{"compound": "RuAgF6", "space_group": "P-31c", "method": "BEEF-vdW", "magnetization M [μ_B/atom]": 0.38}
{"compound": "MgPb2Sn2Te5", "space_group": "R3m", "method": "DFT-r2SCAN", "ΔH_f [eV/atom]": -0.49}